Calculated properties

PBEsol+DMFT at 600 K with a fixed double counting, paramagnetic run on TaFe4As2 (P42/mnm), double counting: fixed, kelvin: 600 finished: DMFT bandgap Eg in the PM phase = 0.0 eV, DMFT mass enhancement = 2.5, Sommerfeld coefficient γ per formula unit from DMFT = 101.2 mJ/(mol K²), maximum persistent local magnetic moment along one axis in the paramagnetic state (DMFT) = 1.1 μB, highest DMFT-calculated instantaneous local moment along the quantization axis = 2.04 μB
DFT-PBE run on ZrRh4Al8 (I4/mmm) finished: ΔEf = -0.8 eV atom⁻¹
evGW0 from r2SCAN run on wurtzite-derived ZnSiN2 finished: minimum direct band gap (evGW0) = 5.80 eV
DFT (r2SCAN) run on GdYZr3N5 (R3m) finished: bulk modulus K = 222 GPa
DFT-PBE run on ErPdPb (P-62m) finished: mass density = 11.73 g/cc, ΔE vs. competing phases = -3 meV/atom, total DOS at the Fermi energy = 0.33 per eV per atom
DFT-PBE run on Ba2Ca4Br9Cl3 (Pm) finished: volume = 36 Å3/atom
DFT (r2SCAN) run on Sr2CrRuO6 (P4/mmm) finished: ΔEf = -2.4 eV atom⁻¹
hybrid DFT (HSE06) run on AgMn2FeS4 (I-42m) finished: largest site-resolved magnetic moment = 4.28 μB, μ_0M_s = 0.34 T, FM stabilisation energy against the most favourable competing order = -213 meV per magnetic atom
DFT (r2SCAN) run on Ho4CoNi3 (Pm) finished: mass density = 9.50 g/cc, ΔE vs. competing phases = 31 meV/atom, total DOS at the Fermi energy = 0.66 per eV per atom
DFT (r2SCAN) run on NbCo2Pt (I-4m2) finished: mass density = 12.43 g/cc, ΔE vs. competing phases = 47 meV/atom, crystal binding energy relative to isolated atoms = 5.70 eV atom⁻¹, total DOS at the Fermi energy = 0.49 per eV per atom
r2SCAN+rVV10 run on wurtzite-derived Mg2SbN3 (Cmc21) finished: calculated direct gap Eg^dir = 1.97 eV
DFT (r2SCAN) run on WRh6Pt2Zn (P2/m) finished: ΔEf = -0.2 eV atom⁻¹